First-principles data

ordered HfSi0.5Ge0.5 in Pmn21, No. 31 / DFT (r2SCAN) / mean separation ⟨d⟩ between silicon and its 9 closest neighbors 2.720 Å